crystal  symmetry  system  method  result
PbWS2Se2  P2/m  on the lattice of SnWS2Se2  rev-vdW-DF2  average distance from each atom to its closest neighbor 2.512 Å; ⟨d_NN⟩ (Pb site, 6-fold coordination) 2.844 Å
orthorhombic magnesium nickel silver germanide MgNi₂AgGe₂  No. 31  [100]–[010] shear strain: +3.38%  PBE  average distance from each atom to its closest neighbor 2.510 Å; shortest Ag–X distance (X in the first shell) 2.746 Å; longest Ag bond length in the first coordination shell 3.527 Å
monoclinic ordered MgSe₀.₇₅Te₀.₂₅  No. 8  +3% (001) biaxial strain, out-of-plane dimension fixed  PBEsol  average distance from each atom to its closest neighbor 2.644 Å; shortest Mg–X distance (X in the first shell) 2.611 Å; longest Mg bond length in the first coordination shell 2.808 Å
rhombohedral cadmium tin sulfide CdSn₃S₄  No. 166  uniaxially strained by +3% along [0001], zero transverse strain  PBE  average distance from each atom to its closest neighbor 2.897 Å; shortest Cd–X distance (X in the first shell) 2.821 Å; longest Cd bond length in the first coordination shell 2.821 Å
BiSbSe₃  -  sheet, under an in-plane biaxial strain of +2.4%  PBEsol  average distance from each atom to its closest neighbor 2.846 Å; height difference Δz between the highest and lowest atoms 6.768 Å; shortest Bi–X distance (X in the first shell) 2.870 Å; longest Bi bond length in the first coordination shell 3.046 Å
rhombohedral titanium oxide TiO₂  No. 155  cell parameters taken from SnO₂  PBE  average distance from each atom to its closest neighbor 1.857 Å; ⟨d_NN⟩ (Ti site, 4-fold coordination) 1.861 Å
orthorhombic ordered Ti₀.₅Hf₀.₅Si₂  No. 22  cell parameters taken from TiTaSi₄  PBE  average distance from each atom to its closest neighbor 2.552 Å; ⟨d_NN⟩ (Hf site, 10-fold coordination) 2.701 Å
tetragonal bismuth aluminum oxide BiAlO₃  No. 140  cell parameters taken from YAlO₃  PBE  average distance from each atom to its closest neighbor 1.985 Å; ⟨d_NN⟩ (Bi site, 8-fold coordination) 2.526 Å
cubic ordered In₀.₇₅Ga₀.₂₅P  No. 215  uniaxially strained by -3.6% along [110], zero transverse strain  PBEsol  average distance from each atom to its closest neighbor 2.409 Å; shortest P–X distance (X in the first shell) 2.346 Å; longest P bond length in the first coordination shell 2.515 Å
delta-NbN  -  cell parameters taken from ZrN  PBEsol  average distance from each atom to its closest neighbor 2.277 Å; ⟨d_NN⟩ (Nb site, 6-fold coordination) 2.277 Å
hexagonal SiO₂  No. 180  uniaxially strained by -2.25% along [0001], zero transverse strain  PBE  average distance from each atom to its closest neighbor 1.614 Å; shortest Si–X distance (X in the first shell) 1.614 Å; longest Si bond length in the first coordination shell 1.614 Å
molybdenum sulfide MoS₂  -  sheet, uniaxial ΔL/L_0 = +1.6% along the in-plane direction orthogonal to a shortest lattice vector  PBE  average distance from each atom to its closest neighbor 2.413 Å; height difference Δz between the highest and lowest atoms 3.114 Å; shortest Mo–X distance (X in the first shell) 2.413 Å; longest Mo bond length in the first coordination shell 2.427 Å; transverse in-plane strain ε_trans -0.376 %